* (0001) face of ruthenium with one cobalt atom incorporated substitutionally in its first atomic layer: RPBE on rescaled rev-vdW-DF2 geometries (remark: the same calculation in rev-vdW-DF2 missed its lab check on pure metals) energy of substituting an atom from ferromagnetic solid cobalt for ruthenium, with the removed atom going to solid ruthenium 0.14 eV
* activated complex in the gas-phase conversion of WF$_{6}$ and SiH$_{3}$NHSiH$_{3}$ into W(N(SiH$_{3}$)$_{2}$)F$_{5}$ and HF, singlet path; second reactant: a molecular model of an imide bridge; surface modeled: silicon nitride: ωB97X-D3(BJ) absolute frequency of the imaginary mode 247 1/cm, total Hirshfeld charge of the reactant 1 fragment -0.03 e
* Mo$_{3}$Si (#223), Si-rich by 0.2 at.%: RPBE + dilute-defect thermodynamics (remark: the same calculation in r2SCAN missed its lab check on diffusion in compounds) Q$_{eff}$ (E$_{f}$ + E$_{m}$) for diffusion via Mo vacancies at 300 °C 2.68 eV, Q$_{eff}$ (E$_{f}$ + E$_{m}$) for diffusion via Si vacancies at 300 °C 8.25 eV, Q$_{eff}$ (300 °C, Mo antisite-vacancy pair, formation + migration) 11.09 eV, Q$_{eff}$ (300 °C, Si antisite-vacancy pair, formation + migration) 2.74 eV, effective activation energy for divacancy-mediated diffusion at 300 °C (formation + migration) 7.41 eV, effective activation energy for diffusion via the Mo interstitial at 300 °C (formation + migration) 8.19 eV
* CH$_{3}$CH$_{2}$CH$_{2}$(ads) → CH$_{3}$CHCH$_{2}$(ads) + H(ads) on the Rh(111) surface: harmonic transition-state theory on optB88-vdW//rev-vdW-DF2 (remark: the same calculation in rev-vdW-DF2 missed its lab check on barriers) decadic logarithm of the forward rate coefficient in s⁻¹ at 200 °C 10.1, decadic logarithm of the forward rate coefficient in s⁻¹ at 300 °C 10.6, decadic logarithm of the forward rate coefficient in s⁻¹ at 400 °C 11.0, log10 of the reverse rate constant in s⁻¹ at 300 °C, per site at unit coverages 6.1
* amorphous Si3N4 with 4.3 NH2 and 4.3 NH per nm², reaction N-H* + MoCl5 → N-MoCl4* + HCl at a full inhibitor layer of hexafluoroacetylacetone (enol) (bound by Hhfac + NH2* → C5HO2F6* + NH3; 1.7 per nm²), 1.16 nm² cell: r²SCAN+rVV10 (remark: one patch of a glass that a learned potential made; the slab has a lower form) r‡(Mo–N) for the reacting atoms 2.00 Å, TS N···H distance, shorter reacting contact 1.31 Å, transition-state N-H distance of the reacting pairs, longer of the two 3.54 Å, r‡(Mo–Cl) for the reacting atoms 3.80 Å, r‡(H–Cl) for the reacting atoms 1.55 Å
* diamond cubic Si, Au$_{Si}$-C$_{Si}$ complex, charge -1, spin 1, about C3v symmetry, nucleus: C with 3 Si at 1.92 Å and 1 Au at 2.26 Å, part of the defect, 2.26 Å from the atom with the most spin: r²SCAN on HSE06 geometries Voronoi spin population of the atom 0.024 electrons
* CpH adsorbed on Ir(211): detailed balance with unit sticking on RPBE//rev-vdW-DF2 (remark: the same calculation in rev-vdW-DF2 missed its lab check on binding energies) log10 of the desorption rate constant in s⁻¹ at 200 °C -3.4, log10 of the desorption rate constant in s⁻¹ at 300 °C 0.4, log10 of the desorption rate constant in s⁻¹ at 400 °C 3.0
* NaCl-type AlN with 16.7% Zn and 8.33% V substitution on the cation sublattice, unstressed, disorder represented by a single Al$_{36}$Zn$_{8}$V$_{4}$N$_{48}$ quasirandom cell: LDA (remark: the same calculation in r2SCAN+rVV10 missed its lab check) total energy difference with respect to the wurtzite phase 260.3 meV per formula unit
* CH$_{3}$CHNCH$_{3}$* ⟶ CH$_{3}$CNCH$_{3}$* + H* dissociation on the mixed Ru/Si-terminated (110) facet of RuSi (CsCl type): harmonic transition-state theory on r²SCAN+rVV10//rev-vdW-DF2 (remark: the same calculation in rev-vdW-DF2 missed its lab check on barriers) decadic logarithm of the forward rate coefficient in s⁻¹ at 200 °C 8.4, decadic logarithm of the forward rate coefficient in s⁻¹ at 300 °C 9.1, decadic logarithm of the forward rate coefficient in s⁻¹ at 400 °C 9.6, log10 of the reverse rate constant in s⁻¹ at 300 °C, per site at unit coverages 7.8, log10 of the reactive uptake coefficient per gas-surface collision at T = 300 °C 0.0
* tetragonal Ir₂ZnB₂ (#139), r2SCAN structure: r²SCAN Sharvin conductance per unit area through the (001) plane 0.0934 ×10¹⁵ S/m², Sharvin conductance per unit area through the (100) plane 0.245 ×10¹⁵ S/m², Sharvin conductance per unit area through the (110) plane 0.253 ×10¹⁵ S/m², Sharvin conductance per unit area through the (101) plane 0.239 ×10¹⁵ S/m², Sharvin conductance per unit area through the (111) plane 0.250 ×10¹⁵ S/m²
* FeF$_{2}$⁻ formation by gas-phase elimination of atomic F from FeF$_{3}$⁻: ωB97M-V//ωB97X-D3(BJ) (remark: not checked against measurements; unsure, as CCSD(T) disagrees) dissociation energy at 0 K 5.38 eV
* cubic AlN (100) slab model (rock salt, Fm-3m, 4 cation layers, no substrate), uncovered surfaces: HSE06 on r²SCAN+rVV10 geometries (remark: this method missed its lab check; the k-mesh can miss a band edge) ionisation energy from the bulk band edge (mean of both faces) 5.21 eV
* TaC (Fm-3m), interstitial O, most stable site, O next to 1 C, O taken from H2O with release of H2: RPBE on rescaled r²SCAN geometries (remark: not checked against measurements) E$_{sol}$ (no ZPE) 4.87 eV, E$_{sol}$ incl. r2SCAN ZPE 4.69 eV
* α-quartz SiO$_{2}$ (#154), Sn$_{Si}$-O$_{i}$ complex, charge -2, atom: Sn with 5 O at 1.95 to 2.04 Å, part of the defect: PBEsol ΔSCF on r²SCAN geometries (remark: such values missed their lab check, which had only other elements) ΔE$_{B}$(Sn 3d) relative to Sn_Si (q = 0) -2.70 eV
* Co_i (intralayer) in free-standing monolayer 2H-WS$_{2}$: dielectric-dependent range-separated hybrid r²SCAN (remark: a further charge may be stable) highest stable charge state 2 e, most negative stable charge state 0.00 e
* Al$_{2}$La (#227), Al-rich by 0.2 at.%: RPBE + dilute-defect thermodynamics (remark: the same calculation in r2SCAN missed its lab check on diffusion in compounds; a lower path may exist) effective activation energy for diffusion via the La interstitial at 300 °C (formation + migration) 6.62 eV
* SiGe (F-43m) with Bi replacing 3.12% of the Si atoms (7.3×10²⁰ cm⁻³), ordered alloy, neutral dopants in a periodic supercell, undoped r2SCAN lattice parameters, without SOC: LAK on r²SCAN geometries (remark: the same calculation in HSE06 missed its lab check; the band is ill-defined at some k-points; the Fermi level is uncertain) Fermi energy E$_{F}$ above the valence-band maximum (VBM) 1.252 eV
* Si0.5Ge0.5(100)-(2×1), with one H on each dimer atom, reaction Ge-H* + SiMe3(NMe2) → Ge-SiMe3* + HNMe2 (SiMe3(NMe2) = (dimethylamino)trimethylsilane), 1.22 nm² cell: rev-vdW-DF2//r²SCAN+rVV10 (remark: r2SCAN+rVV10 missed its lab check on barriers; one random arrangement of the alloy) activation energy from the adsorbed state 0.81 eV, transition-state energy relative to the separated reactants 0.35 eV
* rhombohedral LaAlO$_{3}$ (#167), Mg$_{Al}$ defect, charge -1, atom: O with 1 Al at 1.84 Å, 1 Mg at 2.00 Å and 4 La at 2.46 to 2.88 Å, 2.0 Å from the defect: r²SCAN ΔSCF (remark: such values missed their lab check) O 1s XPS chemical shift relative to the defect-free host -0.51 eV, initial-state term of ΔE$_{B}$(O 1s) (defective minus perfect crystal) -0.49 eV, screening contribution to the O 1s binding-energy shift with respect to the pristine crystal -0.02 eV
* gas-phase dissociative ionization e⁻ + MoCl4(OtBu) → MoCl4 + OtBu⁺ (rearranged) + 2 e⁻: PBE0-D3(BJ)//ωB97X-D3(BJ) (remark: not checked against measurements) 0 K thermochemical limit for the reaction 8.31 eV
* elementary step CH$_{3}$CH(CH$_{3}$)NCH(O)CHNCH(CH$_{3}$)CH$_{3}$* + * → CH$_{3}$CH(CH$_{3}$)NCHCHO* + CH$_{3}$CH(CH$_{3}$)N* on Ni(111): r²SCAN+rVV10//rev-vdW-DF2 (remark: the same calculation in rev-vdW-DF2 missed its lab check) E$_{a}$ from the adsorbed reactant 0.72 eV
* gaseous TaF4(NH2), name: amidotetrafluorotantalum: binary-encounter-Bethe (BEB) theory on Hartree-Fock orbitals with an ωB97M-V threshold (remark: not checked against measurements; Hartree-Fock's electronic state may differ from DFT's) electron-impact TICS at 100 eV 9.10 Å², electron-impact TICS at 200 eV 8.37 Å², electron-impact TICS at 500 eV 5.53 Å², electron-impact TICS at 1000 eV 3.52 Å²
* 4H-SiC(0001) with each surface Si atom singly terminated by hydrogen, band of the bend of SiH bonded to three C (8 modes per cell) at the reacting site after the step Si-H* + MoO2Cl2 → Si-MoO2Cl* + HCl, cell area 1.0 nm²: r²SCAN+rVV10 (remark: the product may have lower forms; less sure, as it couples to atoms that were held) lowest harmonic frequency in the band 766 1/cm, harmonic vibrational frequency of the band's highest mode 828 1/cm
* amorphous InZnO_x (In/Zn = 1/1), O atom (bonded to 3 In and 1 Zn at 1.93 to 2.30 Å), undefected host, quenched structure no. 1: HSE06 on r²SCAN geometries (remark: such values missed their lab check; a learned potential made the glass) electric quadrupole coupling constant C_Q of the O-17 nucleus -2.50 MHz
* elementary step CCHCHCC* + * → CHCC* + CHC* on Mo(111): harmonic transition-state theory on optB88-vdW//rev-vdW-DF2 (remark: the same calculation in rev-vdW-DF2 missed its lab check on barriers; a much lower path may exist) decadic logarithm of the forward rate coefficient in s⁻¹ at 200 °C 0.9, decadic logarithm of the forward rate coefficient in s⁻¹ at 300 °C 3.1, decadic logarithm of the forward rate coefficient in s⁻¹ at 400 °C 4.7, log10 of the reverse rate constant in s⁻¹ at 300 °C, per site at unit coverages -0.9
* reaction H$_{2}$O$_{2}$ + GeF(OH)$_{2}$(SiH$_{3}$) → H$_{2}$O + GeF(OH)$_{2}$(OSiH$_{3}$) in aqueous solution, undissociated solutes at 1 mol L⁻¹ in pure water, no explicit solvent molecules: PBE0-D3(BJ)/SMD//B3LYP-D4 (remark: checked against only a few measurements) Gibbs free energy of reaction at 25 °C -412.2 kJ/mol
* low-density a-InGaZnO$_{4}$ (ρ = 4.75 g/cm³), In atom (bonded to 5 O; to 6 O without the defect; 2.01 Å from the defect) at an O vacancy (charge 0; the missing O was bonded to 3 In; nearest metals In at 1.7 Å, In at 1.9 Å, In at 2.0 Å, Zn at 3.1 Å and Zn at 3.4 Å): LAK on r²SCAN geometries (remark: such values missed their lab check, which had only other elements; a learned potential made the glass) QCC C_Q for In-115 -251 MHz
* monoclinic HfO$_{2}$ (#14), Ti$_{Hf}$ defect, charge -1, spin 1/2, about C1 symmetry, nucleus: Ti with 7 O at 2.03 to 2.32 Å, part of the defect and with the most spin: DD-PBE0 on HSE06 geometries (remark: transition-metal guests' couplings missed their lab check; much of the isotropic part may be the PAW potential's error; the orbital term is left out, and may be large) ⁴⁷Ti isotropic hyperfine coupling constant 42.4 MHz
* vacancy of Se beside a vacancy of Se across the layer in free-standing monolayer 2H-WSe2: dielectric-dependent range-separated hybrid r²SCAN (remark: such values missed their lab check) (0/-1) CTL above the VBM 1.90 eV, (0/-1) CTL below the CBM 0.68 eV, position of the 0/-1 defect transition level relative to E$_{vac}$ -3.87 eV, (-1/-2) CTL above the VBM 2.75 eV, (-1/-2) CTL below the CBM -0.17 eV, position of the -1/-2 defect transition level relative to E$_{vac}$ -3.02 eV
* t-phase (P42/nmc) ZrO$_{2}$ with an uncompensated O-vacancy concentration of 3.12% of O sites, Zr$_{32}$O$_{62}$ supercell in its lowest-energy orientation, clamped to the -2% biaxially strained (001) plane of the polar phase: r²SCAN+rVV10 (remark: not checked against measurements) calculated bandgap energy (counting any defect levels) 1.29 eV
* bixbyite In2O3 (Ia-3), N on O's site next to W on In's site, charge +2, on the In site with 6 O at 2.13 to 2.23 Å, atom: O with 1 W at 1.91 Å and 3 In at 2.29 to 2.42 Å, 1.9 Å from the defect: r²SCAN ground-state partial charge on oxygen from Bader analysis -1.21 e, Δq$_{Bader}$(O) relative to the pristine bulk 0.08 e
* perovskite-type LaScO$_{3}$, epitaxial (001) film, -3% in-plane biaxial strain, P21/m symmetry, axes a$_{pc}$ ≤ b$_{pc}$: GGA-PBEsol (remark: the same calculation in PBEsol on the r2SCAN+rVV10 structure missed its lab check) aa component of the electronic dielectric tensor 5.17, high-frequency dielectric constant along b 5.01, high-frequency relative permittivity parallel to the c axis 5.16